Computed values

r²SCAN+rVV10 run on olivine-type Li2ZnBr4 finished: magnetic moment = 0.00 μB/atom
DFT (PBEsol) run on Nb7Ni6 mu phase finished: magnetic moment = 0.00 μB/atom
r2SCAN meta-GGA run on double perovskite Ba2NiMoO6 [Fm-3m] finished: magnetic moment = 0.00 μB/atom
r²SCANh run on Mn3WO6 [R-3, #148] finished: magnetic moment = 0.00 μB/atom
r2SCAN meta-GGA run on Pd7In [I4/mmm] finished: magnetic moment = 0.00 μB/atom
r2SCAN meta-GGA run on YNiRh2B [P4/mmm, #123] finished: magnetic moment = 0.00 μB/atom
r2SCAN meta-GGA run on LaPt2Ge3 [I4/mmm, #139] finished: magnetic moment = 0.00 μB/atom
r2SCAN meta-GGA run on GaAlSb2 [P-4m2] finished: magnetic moment = 0.00 μB/atom
HSE06 hybrid DFT run on BaGa2SiS6 [P1, #1] finished: magnetic moment = 0.00 μB/atom
vdW-DF-cx run on TaNbSe [P4/nmm, #129] finished: magnetic moment = 0.00 μB/atom
r2SCAN meta-GGA run on CaNi2Al5 [Immm, #71] finished: magnetic moment = 0.00 μB/atom
r2SCAN meta-GGA run on Cu24Al5 [I-43m, #217] finished: magnetic moment = 0.00 μB/atom
r2SCAN meta-GGA run on BiVO4 [Pbcn, #60] finished: magnetic moment = 0.00 μB/atom
r²SCAN+rVV10 run on BaBS3 [P21/c, #14] finished: magnetic moment = 0.00 μB/atom
DFT (PBEsol) run on La3Ga5O12 [Ia-3d, #230] finished: magnetic moment = 0.00 μB/atom
r2SCAN meta-GGA run on Ba6Al2O8(O2) [I4/m, #87] finished: magnetic moment = 0.00 μB/atom
r2SCAN meta-GGA run on Sr3GeO5 [I4/mcm] finished: magnetic moment = 0.00 μB/atom
r2SCAN meta-GGA run on Mg2MnWO6 [P-1, #2] finished: magnetic moment = 0.00 μB/atom
r2SCAN meta-GGA run on Bi10Te3 [R-3m, #166] finished: magnetic moment = 0.00 μB/atom
r²SCAN+rVV10 run on LaGaOS2 [Pbcm, #57] finished: magnetic moment = 0.00 μB/atom
r²SCAN+rVV10 run on TlBiP2S6 [P21] finished: magnetic moment = 0.00 μB/atom
r2SCAN meta-GGA run on NiSn [P63/mmc, #194] finished: magnetic moment = 0.00 μB/atom
r²SCANh run on SrNb2O4 [Pbcm] finished: magnetic moment = 0.00 μB/atom
r²SCAN+rVV10 run on Hf3Al3C5 [P63/mmc] finished: magnetic moment = 0.00 μB/atom
r2SCAN meta-GGA run on Sr2Rh3Zn [R-3m] finished: magnetic moment = 0.00 μB/atom
r2SCAN meta-GGA run on KNaSmTaO5 [P4/nmm, #129] (remark: 4f moments left out) finished: magnetic moment = 0.00 μB/atom
r2SCAN meta-GGA run on Hf3Zr2Ni2 [C2/c, #15] finished: magnetic moment = 0.00 μB/atom
HSE06+D3 run on wurtzite AlSb finished: magnetic moment = 0.00 μB/atom
r2SCAN meta-GGA run on ordered Ga0.25Al0.75 [Pm-3m, #221] finished: magnetic moment = 0.00 μB/atom
r2SCAN meta-GGA run on PtSO4 [C2/c, #15] finished: magnetic moment = 0.00 μB/atom
r²SCANh run on Bi7InTi16O44 [P1, #1] finished: magnetic moment = 0.00 μB/atom
r2SCAN meta-GGA run on YAu3Ga2 [C2/m] finished: magnetic moment = 0.00 μB/atom